| Formula | Case | Method | Remark | Result |
|---|---|---|---|---|
| Sn-substituted GaAs (F-43m, 3.12% Sn occupancy on the Ga site, 6.9×10²⁰ cm⁻³) | neutral dopants arranged periodically, fixed undoped r2SCAN cell, without spin-orbit interaction | DFT (r2SCAN) | the same calculation in HSE06 missed its lab check; the sampled k-points may miss some valleys | rise of the absorption edge (undoped host with as many electrons in jellium) 0.791 eV; optical effective mass (undoped host with as many electrons in jellium) 0.198 m_e; unscreened plasma energy (undoped host with as many electrons in jellium) 2.19 eV |
| C2/m β-Ga$_{2}$O$_{3}$ with 1.67% Si substitution on the Ga sublattice (6.3×10²⁰ dopants/cm³) | neutral dopants periodically arranged on sites with 4-fold oxygen coordination, undoped lattice constants from r2SCAN, SOC omitted | TASK on r2SCAN geometries | the same calculation in HSE06 missed its lab check | rise of the absorption edge (undoped host with as many electrons in rigid bands) 0.781 eV; optical effective mass (undoped host with as many electrons in rigid bands) 0.406 m_e; unscreened plasma energy (undoped host with as many electrons in rigid bands) 1.47 eV |
| Sn-substituted GaAs (F-43m, 3.7% Sn occupancy on the Ga site, 8.1×10²⁰ cm⁻³) | neutral dopants arranged periodically, fixed undoped r2SCAN cell, without spin-orbit interaction | TASK on r2SCAN geometries | the same calculation in HSE06 missed its lab check | rise of the absorption edge (undoped host with as many electrons in rigid bands) 0.763 eV; optical effective mass (undoped host with as many electrons in rigid bands) 0.214 m_e; unscreened plasma energy (undoped host with as many electrons in rigid bands) 2.29 eV |
| InP (F-43m) with Se on 3.12% of the P sites (6.1×10²⁰ cm⁻³) | periodic array of neutral dopants, at the undoped r2SCAN+rVV10 lattice, no spin-orbit coupling | DFT (r2SCAN) | the same calculation in HSE06 missed its lab check | rise of the absorption edge (undoped host with as many electrons in rigid bands) 0.995 eV; optical effective mass (undoped host with as many electrons in rigid bands) 0.271 m_e; unscreened plasma energy (undoped host with as many electrons in rigid bands) 1.77 eV |
| Si-substituted InAs (F-43m, 3.12% Si occupancy on the In site, 5.6×10²⁰ cm⁻³) | ordered neutral dopants, r2SCAN+rVV10 lattice parameters of the pristine host, spin-orbit coupling neglected | LAK on r2SCAN geometries | the same calculation in HSE06 missed its lab check | rise of the absorption edge (undoped host with as many electrons in rigid bands) 1.291 eV; optical effective mass (undoped host with as many electrons in rigid bands) 0.251 m_e; unscreened plasma energy (undoped host with as many electrons in rigid bands) 1.75 eV |
| bulk SnO$_{2}$ (P42/mnm) in which F substitutes for 3.12 mol% of the O (dopant density 1.7×10²¹ cm⁻³) | neutral dopants arranged periodically, fixed undoped r2SCAN cell, without spin-orbit interaction | TASK on r2SCAN geometries | the same calculation in HSE06 missed its lab check | rise of the absorption edge (undoped host with as many electrons in rigid bands) 1.736 eV; optical effective mass (undoped host with as many electrons in rigid bands) 0.458 m_e; unscreened plasma energy (undoped host with as many electrons in rigid bands) 2.28 eV |
| ZnO (P63mc) at a doping level of 2.6×10²¹ cm⁻³ (6.25% substitution of Zn by Ti) | neutral dopants arranged periodically, fixed undoped r2SCAN cell, without spin-orbit interaction | LAK on r2SCAN geometries | the same calculation in HSE06 missed its lab check; dopant states pin the Fermi level, so the carrier count is an estimate | rise of the absorption edge (undoped host with as many electrons in rigid bands) 1.837 eV; optical effective mass (undoped host with as many electrons in rigid bands) 0.558 m_e; unscreened plasma energy (undoped host with as many electrons in rigid bands) 2.39 eV |
| Mg-substituted GaAs (F-43m, 3.12% Mg occupancy on the Ga site, 6.9×10²⁰ cm⁻³) | neutral dopants arranged periodically, fixed undoped r2SCAN cell, without spin-orbit interaction | DFT (r2SCAN) | the same calculation in HSE06 missed its lab check | rise of the absorption edge (undoped host with as many holes in rigid bands) 0.417 eV; optical effective mass (undoped host with as many holes in rigid bands) 0.409 m_e; unscreened plasma energy (undoped host with as many holes in rigid bands) 1.52 eV |
| Be-doped InP (F-43m, 6.25% of In sites substituted, 1.2×10²¹ cm⁻³) | ordered neutral dopants, r2SCAN+rVV10 lattice parameters of the pristine host, spin-orbit coupling neglected | DFT (r2SCAN) | the same calculation in HSE06 missed its lab check | rise of the absorption edge (undoped host with as many holes in rigid bands) 0.519 eV; optical effective mass (undoped host with as many holes in rigid bands) 0.540 m_e; unscreened plasma energy (undoped host with as many holes in rigid bands) 1.77 eV |
| Cd-substituted InP (F-43m, 3.7% Cd occupancy on the In site, 7.3×10²⁰ cm⁻³) | ordered neutral dopants, r2SCAN+rVV10 lattice parameters of the pristine host, spin-orbit coupling neglected | HSE06 on r2SCAN geometries | this method missed its lab check | rise of the absorption edge (undoped host with as many holes in rigid bands) 0.382 eV; optical effective mass (undoped host with as many holes in rigid bands) 0.500 m_e; unscreened plasma energy (undoped host with as many holes in rigid bands) 1.42 eV |
| Mg-doped InP (F-43m, 6.25% of In sites substituted, 1.2×10²¹ cm⁻³) | ordered neutral dopants, r2SCAN+rVV10 lattice parameters of the pristine host, spin-orbit coupling neglected | TASK on r2SCAN geometries | the same calculation in HSE06 missed its lab check | rise of the absorption edge (undoped host with as many holes in rigid bands) 0.502 eV; optical effective mass (undoped host with as many holes in rigid bands) 0.520 m_e; unscreened plasma energy (undoped host with as many holes in rigid bands) 1.80 eV |
| R3m InGaZnO$_{4}$ with Zr substituted for 6.25% of the Ga atoms (7.7×10²⁰ cm⁻³) | Ga and Zn on separate crystal planes, periodically arranged neutral dopants, cell fixed to the undoped r2SCAN one, spin-orbit interaction omitted | DFT (r2SCAN) | the same calculation in HSE06 missed its lab check | rise of the absorption edge (undoped host with as many electrons in rigid bands) 1.005 eV; optical effective mass (undoped host with as many electrons in rigid bands) 0.391 m_e; unscreened plasma energy (undoped host with as many electrons in rigid bands) 1.64 eV |
| heavily bromine-doped β-Ga$_{2}$O$_{3}$ (C2/m) with dopants occupying 5.56% of the oxygen sites (3.2×10²¹ atoms/cm³) | periodic array of neutral dopants, site beside 3 Ga (1 of them tetrahedral), at the undoped r2SCAN lattice, no spin-orbit coupling | HSE06 on r2SCAN geometries | this method missed its lab check; forms that distort the whole host were lower | rise of the absorption edge (undoped host with as many electrons in rigid bands) 1.958 eV; optical effective mass (undoped host with as many electrons in rigid bands) 0.564 m_e; unscreened plasma energy (undoped host with as many electrons in rigid bands) 2.78 eV |
| InGaZnO4 (R3m) with Si on 6.25% of the In sites (7.7×10²⁰ cm⁻³) | crystal with Ga and Zn in separate layers, periodic array of neutral dopants, at the undoped r2SCAN lattice, no spin-orbit coupling | LAK on r2SCAN geometries | the same calculation in HSE06 missed its lab check | rise of the absorption edge (undoped host with as many electrons in rigid bands) 0.979 eV; optical effective mass (undoped host with as many electrons in rigid bands) 0.394 m_e; unscreened plasma energy (undoped host with as many electrons in rigid bands) 1.64 eV |
| P6₃mc phase of ZnO with 2.08% of its oxygen atoms replaced by fluorine (8.8×10²⁰ cm⁻³) | neutral dopants arranged periodically, fixed undoped r2SCAN cell, without spin-orbit interaction | DFT (r2SCAN) | the same calculation in HSE06 missed its lab check | rise of the absorption edge (undoped host with as many electrons in rigid bands) 1.176 eV; optical effective mass (undoped host with as many electrons in rigid bands) 0.437 m_e; unscreened plasma energy (undoped host with as many electrons in rigid bands) 1.67 eV |
| InAs (F-43m) with Te on 6.25% of the As sites (1.1×10²¹ cm⁻³) | periodic array of neutral dopants, at the undoped r2SCAN+rVV10 lattice, no spin-orbit coupling | DFT (r2SCAN) | the same calculation in HSE06 missed its lab check; the sampled k-points may miss some valleys | rise of the absorption edge (undoped host with as many electrons in jellium) 1.555 eV; optical effective mass (undoped host with as many electrons in jellium) 0.256 m_e; unscreened plasma energy (undoped host with as many electrons in jellium) 2.45 eV |
| Ge-doped InAs (F-43m, 6.25% of As sites substituted, 1.1×10²¹ cm⁻³) | ordered neutral dopants, r2SCAN+rVV10 lattice parameters of the pristine host, spin-orbit coupling neglected | TASK on r2SCAN geometries | the same calculation in HSE06 missed its lab check | rise of the absorption edge (undoped host with as many holes in rigid bands) 0.574 eV; optical effective mass (undoped host with as many holes in rigid bands) 0.484 m_e; unscreened plasma energy (undoped host with as many holes in rigid bands) 1.78 eV |
| ZnO (P63mc) at a doping level of 1.2×10²¹ cm⁻³ (2.78% substitution of Zn by Sc) | neutral dopants arranged periodically, fixed undoped r2SCAN cell, without spin-orbit interaction | TASK on r2SCAN geometries | the same calculation in HSE06 missed its lab check | rise of the absorption edge (undoped host with as many electrons in rigid bands) 1.281 eV; optical effective mass (undoped host with as many electrons in rigid bands) 0.460 m_e; unscreened plasma energy (undoped host with as many electrons in rigid bands) 1.88 eV |
| Nb-substituted InGaZnO$_{4}$ (R3m, 25% of the Zn sublattice, 3.1×10²¹ cm⁻³) | Ga and Zn on separate crystal planes, periodically arranged neutral dopants, cell fixed to the undoped r2SCAN one, spin-orbit interaction omitted | LAK on r2SCAN geometries | the same calculation in HSE06 missed its lab check | rise of the absorption edge (undoped host with as many electrons in rigid bands) 1.960 eV; optical effective mass (undoped host with as many electrons in rigid bands) 0.646 m_e; unscreened plasma energy (undoped host with as many electrons in rigid bands) 2.56 eV |
| Ge:Al (Fd-3m, [Al] = 8.1×10²⁰ cm⁻³, 1.85% of Ge sites) | periodic neutral impurities, r2SCAN lattice of the undoped host, spin-orbit coupling neglected, conduction band minimum taken at the L point | TASK on r2SCAN geometries | the same calculation in HSE06 missed its lab check | rise of the absorption edge (undoped host with as many holes in jellium) 0.745 eV; optical effective mass (undoped host with as many holes in jellium) 0.275 m_e; unscreened plasma energy (undoped host with as many holes in jellium) 2.02 eV |
| bulk SnO$_{2}$ (P42/mnm) in which P substitutes for 6.25 mol% of the Sn (dopant density 1.7×10²¹ cm⁻³) | neutral dopants arranged periodically, fixed undoped r2SCAN cell, without spin-orbit interaction | LAK on r2SCAN geometries | the same calculation in HSE06 missed its lab check | rise of the absorption edge (undoped host with as many electrons in rigid bands) 1.776 eV; optical effective mass (undoped host with as many electrons in rigid bands) 0.454 m_e; unscreened plasma energy (undoped host with as many electrons in rigid bands) 2.29 eV |
| Ge (Fd-3m) with Sb on 1.85% of the Ge sites (8.1×10²⁰ cm⁻³) | periodic array of neutral dopants, at the undoped r2SCAN lattice, no spin-orbit coupling, conduction band edge taken at L | LAK on r2SCAN geometries | the same calculation in HSE06 missed its lab check | rise of the absorption edge (undoped host with as many electrons in rigid bands) 0.397 eV; optical effective mass (undoped host with as many electrons in rigid bands) 0.188 m_e; unscreened plasma energy (undoped host with as many electrons in rigid bands) 2.44 eV |
| SnO2 (P42/mnm) with Cl on 2.08% of the O sites (1.1×10²¹ cm⁻³) | periodic array of neutral dopants, at the undoped r2SCAN lattice, site symmetry mm2, no spin-orbit coupling | HSE06 on r2SCAN geometries | this method missed its lab check; another form is close in energy, and other methods may prefer it | rise of the absorption edge (undoped host with as many electrons in rigid bands) 1.510 eV; optical effective mass (undoped host with as many electrons in rigid bands) 0.386 m_e; unscreened plasma energy (undoped host with as many electrons in rigid bands) 2.03 eV |
| GaAs (F-43m) with Te on 3.7% of the As sites (8.1×10²⁰ cm⁻³) | periodic array of neutral dopants, at the undoped r2SCAN lattice, no spin-orbit coupling | DFT (r2SCAN) | the same calculation in HSE06 missed its lab check; the sampled k-points may miss some valleys | rise of the absorption edge (undoped host with as many electrons in jellium) 0.814 eV; optical effective mass (undoped host with as many electrons in jellium) 0.204 m_e; unscreened plasma energy (undoped host with as many electrons in jellium) 2.35 eV |
| C2/m β-Ga$_{2}$O$_{3}$ with 2.5% Hf substitution on the Ga sublattice (9.5×10²⁰ dopants/cm³) | neutral dopants periodically arranged on sites with 6-fold oxygen coordination, undoped lattice constants from r2SCAN, SOC omitted | DFT (r2SCAN) | the same calculation in HSE06 missed its lab check | rise of the absorption edge (undoped host with as many electrons in rigid bands) 1.048 eV; optical effective mass (undoped host with as many electrons in rigid bands) 0.426 m_e; unscreened plasma energy (undoped host with as many electrons in rigid bands) 1.76 eV |
| InGaZnO4 (R3m) with Ti on 11.1% of the Zn sites (1.4×10²¹ cm⁻³) | crystal with Ga and Zn in separate layers, periodic array of neutral dopants, at the undoped r2SCAN lattice, no spin-orbit coupling | HSE06 on r2SCAN geometries | this method missed its lab check | rise of the absorption edge (undoped host with as many electrons in rigid bands) 1.341 eV; optical effective mass (undoped host with as many electrons in rigid bands) 0.455 m_e; unscreened plasma energy (undoped host with as many electrons in rigid bands) 2.03 eV |
| Ge-substituted InAs (F-43m, 3.7% Ge occupancy on the In site, 6.6×10²⁰ cm⁻³) | ordered neutral dopants, r2SCAN+rVV10 lattice parameters of the pristine host, spin-orbit coupling neglected | DFT (r2SCAN) | the same calculation in HSE06 missed its lab check; the sampled k-points may miss some valleys | rise of the absorption edge (undoped host with as many electrons in jellium) 1.438 eV; optical effective mass (undoped host with as many electrons in jellium) 0.238 m_e; unscreened plasma energy (undoped host with as many electrons in jellium) 1.95 eV |
| SnO2 (P42/mnm) with Ta on 3.12% of the Sn sites (8.6×10²⁰ cm⁻³) | periodic array of neutral dopants, at the undoped r2SCAN lattice, no spin-orbit coupling | HSE06 on r2SCAN geometries | this method missed its lab check | rise of the absorption edge (undoped host with as many electrons in rigid bands) 1.295 eV; optical effective mass (undoped host with as many electrons in rigid bands) 0.361 m_e; unscreened plasma energy (undoped host with as many electrons in rigid bands) 1.81 eV |